{"formula": "Cd6SnO8", "sg": "#225", "case": "neutral O vacancy (V_O)", "xc": "r²SCAN", "E_vac (most electronegative element) [eV]": 2.61, "change in net magnetic moment per vacancy [μB]": 0.00}
{"formula": "AgHg2GaS4", "sg": "I-42m", "case": "neutral S vacancy", "xc": "r²SCAN+rVV10", "E_vac (most electronegative element) [eV]": 1.62, "change in net magnetic moment per vacancy [μB]": 0.00}
{"formula": "Co7Ni2", "sg": "#162", "case": "neutral Ni vacancy (V_Ni)", "xc": "r²SCAN", "E_vac (most electronegative element) [eV]": 1.67, "change in net magnetic moment per vacancy [μB]": -0.43}
{"formula": "C40 niobium digermanide", "case": "neutral Ge vacancy (V_Ge)", "xc": "r²SCAN", "E_vac (most electronegative element) [eV]": 1.32, "change in net magnetic moment per vacancy [μB]": 0.00}
{"formula": "Fe3Co7", "sg": "#12", "case": "neutral Co vacancy (V_Co)", "xc": "r²SCAN", "E_vac (most electronegative element) [eV]": 1.82, "change in net magnetic moment per vacancy [μB]": -1.81}
{"formula": "Ta4W", "sg": "#87", "case": "neutral W vacancy (V_W)", "xc": "r²SCAN", "E_vac (most electronegative element) [eV]": 3.12, "change in net magnetic moment per vacancy [μB]": 0.00}
{"formula": "TiTaC2", "sg": "P4/mmm", "case": "neutral C vacancy", "xc": "r²SCAN", "E_vac (most electronegative element) [eV]": 0.66, "change in net magnetic moment per vacancy [μB]": 0.00}
{"formula": "orthorhombic gadolinium orthochromite", "case": "neutral O vacancy (V_O)", "xc": "r²SCAN", "E_vac (most electronegative element) [eV]": 5.62, "change in net magnetic moment per vacancy [μB]": 0.00}
{"formula": "CoNi3Si4", "sg": "#6", "case": "neutral Si vacancy (V_Si)", "xc": "r²SCAN", "E_vac (most electronegative element) [eV]": 2.34, "change in net magnetic moment per vacancy [μB]": 0.00}